An I atom (in I3Ti; bonded to Ti, and to 2 Zr of the surface) of reacted TiI4 (split into I3Ti (on O and Zr) and I (on Zr)) on bare monoclinic ZrO2(-111) (coverage 0.75 per nm²) was studied in r2SCAN+rVV10 (remark: other products may be lower), where its d(I–Ti) equals 2.94 Å, its closest I–Zr contact distance to the surface equals 3.19 Å, its largest I(adsorbate)–Zr(surface) bond distance equals 3.33 Å and its perpendicular height above the outermost heavy atom of the adsorbate-free substrate equals 1.5 Å.